DFT results

crystal, space group, case, theory, remark, result
InP, F-43m, "In on P's site at the P core of the 30° Shockley partial, Burgers vector 1/6⟨112⟩, line along ⟨110⟩, glide plane (111), core structure: glide set, with its core atoms paired along the line, one defect per 16.7 Å of line", dielectric-dependent r2SCAN hybrid on r2SCAN geometries, the same calculation in r2SCAN missed its lab check in Si, "segregation energy from the bulk (charge state +1) to the dislocation core (charge state 0), Fermi level at mid-gap, sign chosen so that positive means attraction 1.53 eV"
gallium monoarsenide (GaAs), F4̄3m, "B_Ga at the Ga core of the 30° Shockley partial dislocation, Burgers vector 1/6⟨112⟩, line along ⟨110⟩, glide plane (111), core structure: glide set, with its core atoms paired along the line, one defect per 16.0 Å of line", HSE06 on r2SCAN geometries, the same calculation in r2SCAN missed its lab check in Si, "defect–dislocation binding energy for q = 0, positive for attraction 0.38 eV"
carbon (C), Fd3̄m, "O on an interstitial site at the Shockley partial with a 90° angle between Burgers vector and dislocation line, Burgers vector 1/6⟨112⟩, line along ⟨110⟩, glide plane (111), core structure: glide set, with the double-period reconstruction, one defect per 10.1 Å of line", r²SCAN, this method missed its lab check in Si, "defect–dislocation interaction energy, attraction counted as positive, Fermi energy 0.01 eV above the valence band edge 5.88 eV; defect–dislocation interaction energy, attraction counted as positive, Fermi energy 3.88 eV above the valence band edge 5.88 eV"
carborundum (SiC), F4̄3m, "substitutional P on the C site at a perfect screw dislocation, Burgers vector 1/2⟨110⟩, line along ⟨110⟩, core structure: glide set, reconstructed with a double period, one defect per 12.3 Å of line", r²SCAN, this method missed its lab check in Si, "defect–dislocation binding energy for q = +1, positive for attraction 1.43 eV"